MgK6Cl8 (I4/mmm) was studied in r2SCAN, where its magnetic moment per atom equals 0.00 Bohr magnetons per atom.

WSr2O5 (P212121) was studied in r²SCAN+U, where its rigidity modulus equals 51.4 GPa and its Young modulus equals 130 GPa.

Within r2SCAN, Mo2ZnCdN4 (P-3m1) is found to have a bulk modulus of 250 GPa.

Ca4Al5O14As (Cm) was studied in r2SCAN, where its magnetic moment per atom equals 0.00 Bohr magnetons per atom.

Within r2SCAN, Al2CuRh (Fm-3m) is found to have a bulk modulus of 174 GPa.

Within HSE06, HgSbO3 (P41212) is found to have a calculated smallest direct band-gap energy Eg,dir of 2.62 eV.

Within Boltzmann equation in r²SCAN, BeTe (P63mc) is found to have an off-diagonal share of the lattice thermal conductivity at 300 K from r2SCAN Boltzmann transport of 0.26 %, a highest-to-lowest directional ratio of lattice thermal conductivity κl at 300 K obtained by solving the BTE with r2SCAN force constants of 1.59, a 300 K lattice thermal conductivity (LTC) in the lowest-κ direction from r2SCAN Boltzmann transport calculations of 37.00 W/m·K, an average phonon broadening relative to mode frequency at 300 K from the BTE with the r2SCAN functional of 0.23 % and an average lattice thermal conductivity at 300 K (r2SCAN) of 51.6 W/m·K.

The (10-11) facet of B8AsP (R3m) was studied in r²SCAN+rVV10 (remark: may be polar), where its surface energy equals 2.58 J/m2.

Rh3Li2Si5 (Ibam) was studied in r2SCAN, where its bulk modulus equals 133 GPa.

Within r2SCAN, the (31-42) facet of WHf6O6N6 (R-3) is found to have an ionisation energy of 5.12 eV.

Ga2ZnGeN4 (Pmn21) (temperature: 500) was studied in r2SCAN, where its lattice thermal conductivity along the most conductive direction at 500 K (BTE, r2SCAN) equals 48.98 W/m·K, its isotropic average of the lattice thermal conductivity tensor at 500 K without isotopic disorder (phonon Boltzmann equation, r2SCAN meta-GGA) equals 49.71 W/m·K, its four-phonon scattering fraction for heat-carrying modes at 500 K from the Boltzmann transport equation with r2SCAN equals 6.7 %, its mean free path above which phonons carry half of the heat at 500 K (Boltzmann transport, r²SCAN) equals 280.6 nm, its lattice thermal conductivity κa at 500 K from r2SCAN BTE calculations equals 46.47 W/m·K and its r2SCAN lattice thermal conductivity κL in the b direction at 500 K from the phonon Boltzmann equation equals 46.87 W/m·K.

The (20-3) facet of SnLaPb2NaSe5 (Cm) was studied in r2SCAN, where its surface energy equals 0.29 J/m2.